First-principles data

When the etch step (*O)SiF3 + HF(g) + HF(g) → *OH + HF(g) + SiF4(g) (HF breaking the last Si-O back bond, with a second HF as the proton's relay; once the site has reacted with 2 HF) on amorphous SiO2 with 4.1 F per nm² (at the Si that starts bonded to F at 1.56, F at 1.57, F at 1.57 and O at 1.60 Å, whose 1.60 Å bond breaks, 1.45 nm² cell) is calculated with rev-vdW-DF2//r2SCAN+rVV10 (remark: not checked against measurements; one patch of a glass that a learned potential made; one site of one small amorphous model; the surface is metastable, as it has a lower form), the ΔE_ads of the co-adsorbed reactant pair (negative if favorable) is -0.98 eV, the overall reaction energy (isolated reactants to isolated products) is -0.10 eV, the ΔE_rxn from isolated reactants to adsorbed products (before desorption) is -0.49 eV and the energy required to desorb both gaseous products is 0.39 eV.